Calculated properties

Crystal	System	Method	Remark	Result
an O vacancy near the interface of SiO2 on the polar faces of 4H-SiC	0.7 Å into the amorphous SiO2 from interface 2, the C face, (000-1), of 4H-SiC against SiO2, at a site bonded to 1 C + 1 Si	HSE06	one site in one model; this method missed its lab check	isotropic C-13 hyperfine coupling of the atom with the most spin (charge state +1) 86.6 MHz
carbon substituting for oxygen together with added fluorine near the amorphous Al2O3/amorphous InGaZnO4 interface	6.3 Å into the amorphous InGaZnO4 from interface 2	HSE06	one site in one model; this method missed its lab check	isotropic C-13 hyperfine coupling of the atom with the most spin (charge state +4) 515.7 MHz